| Crystal | Case | Functional | Remark | Result |
|---|---|---|---|---|
| the aqueous oxidation of the Ge-Sn bond of GeH2(OH)-SnH3 (a cluster model of GeSn) by peracetic acid | 3 further explicit waters, etchant at 1 mol/L, one-step oxidation | ωB97M-V/C-PCM//B3LYP-D4 | this method missed its lab check; B3LYP-D4 and ωB97M-V disagree, so the saddle may be misplaced; probably too high, as this functional overestimates saddles with a long O-O bond | Gibbs energy barrier at 25 °C (largest rise from the reactants or any minimum reached first) 126.2 kJ/mol; log10 of the Eyring rate per bond in s⁻¹ (25 °C, 1 mol/L of etchant) -9.3 |
| amorphous In-Ga-Zn oxide (In:Ga:Zn = 4:2:3) | O atom (bonded to 1 In, 2 Ga and 1 Zn; 2.79 Å from the defect) at an O vacancy holding one H (charge +1; as H on metal; the missing O was bonded to 1 In, 1 Ga and 2 Zn; nearest metals Zn at 1.8 Å, Zn at 2.1 Å, In at 2.5 Å, Ga at 2.9 Å and Zn at 3.4 Å) | HSE06 on r2SCAN geometries | such values missed their lab check; a learned potential made the glass | quadrupole coupling C_Q of ¹⁷O 2.38 MHz |